MACE-MPA-0 (machine-learned potential) run on rutile-type IrO2, -0.75% equibiaxial strain in (001) finished: lowest optical phonon frequency at Γ (imaginary shown as negative) = 130.5 cm^-1
PET-OMat-S (machine-learned potential) run on Ti3Hf2C2N3 (R3m) finished: lowest optical phonon frequency at Γ (imaginary shown as negative) = 103.2 cm^-1
r2SCAN+rVV10 run on PdSSe (P21/c), uniaxial [001] strain of -0.5% finished: lowest optical phonon frequency at Γ (imaginary shown as negative) = 25.23 cm^-1
DFT-PBE run on SiSn (P63mc) finished: lowest optical phonon frequency at Γ (imaginary shown as negative) = 45.51 cm^-1
DFT-PBE run on cubic diamond (C), -0.5% equibiaxial strain in (111) finished: lowest optical phonon frequency at Γ (imaginary shown as negative) = 1296 cm^-1
PBE+D3 run on S2SeSn2Te (P3m1) finished: lowest optical phonon frequency at Γ (imaginary shown as negative) = 22.99 cm^-1
SevenNet-l3i5 (machine-learned potential) run on NiPtSi4Zr2 (Pm) finished: lowest optical phonon frequency at Γ (imaginary shown as negative) = 97.17 cm^-1
PET-MAD-S 1.6 (machine-learned potential) run on PW (P-6m2) finished: lowest optical phonon frequency at Γ (imaginary shown as negative) = 327.3 cm^-1
MEAM (force field) run on Fe2Ni5 (C2/m) finished: lowest optical phonon frequency at Γ (imaginary shown as negative) = 128.2 cm^-1
DFT-r2SCAN run on Al4NiPt3 (R3), (0001) biaxial strain, ε_∥ = +1%, ε_⊥ = 0 finished: lowest optical phonon frequency at Γ (imaginary shown as negative) = 92.87 cm^-1
DFT (LDA) run on HfSeTe, 2D sheet finished: lowest optical phonon frequency at Γ (imaginary shown as negative) = 94.21 cm^-1
PET-OMat-S (machine-learned potential) run on Sb2SeTe2, 2D sheet, biaxial in-plane strain ε = +1.5% finished: lowest optical phonon frequency at Γ (imaginary shown as negative) = 46.27 cm^-1